First-principles data

MnWZr [Imma, No. 74], (010) surface plane; r²SCAN; surface formation energy: 2.51 J/m^2
CsTiO4H3 [R-3m, No. 166]; HSEsol; calculated direct band gap: 6.58 eV; calculated Eg (with SOC): 6.54 eV; mass density: 3.10 g/cm^3; ΔE vs. competing phases: 46 meV/atom
kappa-phase Mo4Hf9P; r²SCAN; V/N: 19.7 Å^3/atom
MoCa3O6 [R3, No. 146]; r²SCAN; εs: 17.1
Ga2Ir5Hf [I4/mmm, No. 139]; PBEsol; V/N: 14.4 Å^3/atom
As6S5 [P1, No. 1]; r2SCAN+rVV10; magnetization M: 0.00 μB/atom
Ti4C3As2 [R-3m]; r²SCAN; calculated energy gap: 0.00 eV
Zr2O [I4_1/amd, No. 141], (001) surface plane; r²SCAN; E_vac − EF: 2.88 eV
RhLuO3 [Pnma, No. 62]; r²SCAN; V/N: 11.1 Å^3/atom
Na2GeSiS4 [Pmn2_1, No. 31]; HSE06; calculated direct band gap: 3.16 eV; calculated Eg (with SOC): 2.98 eV; mass density: 2.36 g/cm^3; ΔE vs. competing phases: 61 meV/atom
Nb3Te2 [I4/mmm, No. 139]; r2SCAN+rVV10; V/N: 22.6 Å^3/atom
Mn2As (dimanganese arsenide) [P-43m, No. 215]; r²SCAN; maximum local magnetic moment: 4.03 μB; saturation magnetization: 0.22 T; absolute spin polarisation at the Fermi level: 51 %; vs experimental value: Mn2As (tetragonal): ordered moment 3.5 μB (powder, for Mn, Mn(II) site, neutron diffraction)
Cu2LiCs3Te2S [Cmcm, No. 63]; r2SCANh; calculated energy gap: 2.75 eV
Pt12Th [I4/mmm, No. 139], (101) surface plane; PBEsol; surface formation energy: 1.58 J/m^2
Al7Pd16Ce6 [I4mm, No. 107]; r²SCAN; mass density: 8.65 g/cm^3; ΔE vs. competing phases: 93 meV/atom; cohesive energy: 4.73 eV per atom; DOS at the Fermi level: 0.65 per eV per atom
CdAg3O4 [P-43n, No. 218]; r²SCAN; magnetization M: 0.00 μB/atom
GaPO4 (gallium(III) phosphate) [Pna2_1, No. 33]; derived from a search for surface states (r2SCAN); surface-to-bulk band gap ratio (semilocal DFT): 94 %
Sr7Pd8AuF48 [P-1]; HSE06 (remark: the magnetic order is undecided); magnetization M: 0.02 μB/atom
Ti3Zn2O8 [P4_332, No. 212]; HSE06; V/N: 11.3 Å^3/atom
WTa2SnAlLiO12 [P-42_1m, No. 113]; HSE06; calculated direct band gap: 4.34 eV
AcAsS [C2/m]; r²SCAN (remark: another defect is cheaper); minimum anti-site pair energy: 4.98 eV
Sr4As2S [I-42d, No. 122]; G0W0 from r2SCAN (with r2SCAN's spin-orbit coupling added); calculated lowest direct G₀W₀ quasiparticle gap including SOC: 2.58 eV; lowest direct bandgap relative to the fundamental bandgap (one-shot GW with spin-orbit interaction): 0.00 eV
TlNbB2O6 [Pna21]; r²SCAN; modulus of rigidity: 26 GPa; modulus of elasticity in tension: 64 GPa
SrLaCu4 [P6/mmm]; r²SCAN; magnetization M: 0.00 μB/atom
CrNbO4 (chromium orthoniobate) [P-42_1m, No. 113]; r²SCAN; V/N: 10.9 Å^3/atom
Pr2TeSe2 [I-42d, No. 122]; a learned potential, on slabs that it relaxed and DFT didn't; Wulff-averaged surface energy from slabs optimized by a machine learning interatomic potential without DFT relaxation: 0.76 J/m^2; area fraction of the dominant facet family in the Wulff shape (MLIP-relaxed slabs, no DFT relaxation): 16 %; flatness of the Wulff polyhedron based on surface slabs relaxed only with a machine-learned force field: 1.1; elongation of the Wulff polyhedron based on surface slabs relaxed by a machine-learned force field instead of DFT: 1; sphericity Ψ of the Wulff construction from slabs optimized with a machine-learned interatomic potential and not with DFT: 0.97
RbSiF5 [C2, No. 5], (112) surface plane; r2SCAN+rVV10; surface formation energy: 0.15 J/m^2
NbInMg2N4 [I-42m, No. 121]; HSE06; calculated energy gap: 3.15 eV
spinel iron(II) orthogermanate; r2SCAN+U; mass density: 5.50 g/cm^3; ΔE vs. competing phases: -43 meV/atom; vs experimental value: density 5.51 g/cm³ (spinel, X-ray density, natural brunogeierite)
LiLaBi4O12 [P21/m], (001) surface; HSE06, as a correction to r2SCAN+rVV10; HSE06 depth of the valence band maximum below the vacuum level: 9.02 eV; E_vac − E_CBM (HSE06, most stable face): 6.37 eV
gamma′-divanadium pentoxide, (100) surface plane, on: anion; r2SCAN+U; H adsorption energy at an anion site: -0.88 eV
K2PdSnS4 [I4/mcm], (100) surface; r2SCAN+rVV10; ionization energy: 5.70 eV